Computed values

VASP (PBEsol) gives Ge-doped GaAs (2×10¹³ cm⁻³) under +0.52% strain an impurity binding energy of 21.4 meV, a root-mean-square radius of 4.36 nm and an impurity freeze-out temperature of 32.4 K. VASP (PBEsol) gives Al-doped Si (2×10¹³ cm⁻³) under +0.3% strain an impurity binding energy of 41.5 meV and a root-mean-square radius of 2.63 nm. VASP (r2SCAN) gives Mg-doped GaP (3×10¹⁵ cm⁻³) under +0.6% strain an impurity binding energy of 44.4 meV, a root-mean-square radius of 2.50 nm and an impurity freeze-out temperature of 93.3 K. VASP (r2SCAN) gives Cd-doped InP (1×10¹⁵ cm⁻³) under +0.33% strain an impurity binding energy of 45.5 meV, a root-mean-square radius of 2.34 nm and an impurity freeze-out temperature of 80.8 K.